Task: estimate the r2SCAN meta-GGA result for an O atom (bonded to 2 Ga and 1 Zn; to 1 In, 2 Ga and 1 Zn without the defect; 3.92 Å from the defect) at interstitial H (charge +1; as a hydroxyl; nearest metals Ga at 2.4 Å, Ga at 2.5 Å, Zn at 2.7 Å, Ga at 3.0 Å and Ga at 3.1 Å) in glassy InGaZnO4 (remark: not checked against measurements; a learned potential made the glass; without the cell's charged background, about 0.2 eV higher per unit of positive charge; with the core hole its sign may differ).
Answer: initial-state O 1s binding-energy shift (relative to its element's mean in the defect-free film) -0.27 eV and initial-state O 1s binding-energy shift (relative to the same atom without the defect) -0.20 eV